First-principles data

[DFT-PBE] NbWMo2Ge8 in Pmmm (remark: without LO-TO splitting): top zone-centre optical mode = 260 cm^-1
[MACE-MPA-0 (machine-learned potential)] FeZnTe₂ (iron zinc telluride) in R3m (remark: not the ground state): single-crystal elastic constant C44 = 19.19 GPa, Poisson's ratio νH in the Hill approximation = 0.299, longitudinal wave velocity of the polycrystalline aggregate = 3.620 km s⁻¹, shear sound speed (polycrystalline) = 1.938 km s⁻¹, Debye temperature from elastic constants = 210.5 K
[DFT (LDA)] zinc-blende boron antimonide: mean electronic dielectric constant ε∞ = 11.00, long-wavelength refractive index n∞ averaged over polarisation directions = 3.316, extraordinary minus ordinary refractive index = 0.000
[PBE+D3(BJ)] ilmenite-type ZnSnO3 in R-3: E_f = -1.47 eV per atom
[r²SCAN+D3(BJ)] Zr₃S₂Se₄ in P3̄m1, lattice parameters set to Sn₃S₂Se₄ values: CBM effective mass = 0.56 m₀
[DFT (LDA)] CaSn₂O₅ (calcium tin oxide) in Cmcm: cell volume per atom = 14.0 Å³ per atom
[rev-vdW-DF2] Pt₄S₃Se₅ in P3m1, under +3% shear between [0001] and [11̄00]: mean density of states in a window of roughly ±0.4 eV centred on EF = 0.220 states/eV per atom, strain energy Es = 1.812 meV per atom, shearing stress = 0.961 GPa
[DFT (r2SCAN)] PbGeSiO₆ in P2: mass density = 4.247 g cm⁻³, nearest-neighbor distance averaged over all atoms = 1.702 Å, a = 5.409 Å, lattice constant b = 6.008 Å, lattice constant c = 5.516 Å, lattice angle β of the conventional cell = 118.2 degrees
[DFT (LDA)] YScAl₂N₄ (yttrium scandium aluminum nitride) in P2/m: minimum optical phonon frequency ω_min at the Γ point (imaginary modes negative) = 125.8 cm^-1
[PET-OMat-S (machine-learned potential)] Ba₂TiSnO₆ (barium titanium tin oxide) in Fm3̄m, under biaxial strain of +2.4% in the (001) plane, other dimensions fixed (remark: without LO-TO splitting): top zone-centre optical mode = 660 cm^-1
[PBE0@PBE] InAlSe₂ (indium aluminum selenide) in Cm, uniaxial ε_[100] = +2%, ε⊥ = 0: calculated bandgap = 2.22 eV
[DFT (LDA)] Na2Pb2Cl3I3 in P-4m2, at 2 GPa: calculated bandgap = 1.05 eV
[Stillinger-Weber (force field)] CdHgZnS₃ (cadmium mercury zinc sulfide) in P3m1, ε_biax = +1% in the (0001) plane: strain energy Es = 1.995 meV per atom, average in-plane stress (tensile positive) = 1.357 GPa
[r²SCAN+rVV10] HfSn₂SiO₈ in P2, lattice parameters set to Sn₂GeSiO₈ values: CBM effective mass = 0.38 m₀
[SevenNet-l3i5 (machine-learned potential)] TaB in Fm-3m (remark: without LO-TO splitting): top zone-centre optical mode = 556 cm^-1
[hybrid DFT (HSE06)] H2CdO2 in P3m1 (remark: doubtful: it includes the strain energy of another functional's geometry): energy relative to the P3̄m1 phase = 196.9 meV per atom